Simulation summary

formula & functional & remark & result \\
\hline
TiO2(112) [I41/amd] covered by cubic Laves phase HfMo2(100) & r²SCAN+rVV10 & this method failed a lab check: work of separation & work of separation 2.99 J/m² \\
interface of Zn0.5Mg0.5S0.4375Se0.5625 with Zn0.75Cd0.1875Mg0.0625Se grown on ZnSe(001) & HSE06+SOC & - & electron barrier from the first layer into the second -0.426 eV; hole barrier from the first layer into the second -0.639 eV; computed first layer's gap 3.18 eV; computed second layer's gap 2.12 eV \\
P63/m Nb3Se4(11-20) on Fm-3m Cu(100), fit 2 & r²SCAN+rVV10 & - & work of separation 1.31 J/m²; shortest distance across 2.29 Å; contact potential 0.0735 eV \\
hexagonal TaS2(0001)/cubic Si(111) interface & r²SCAN+rVV10 with HSE06 band edges & this method failed a lab check: a barrier's change between two metals on one substrate & electron barrier 0.177 eV; hole barrier 0.939 eV \\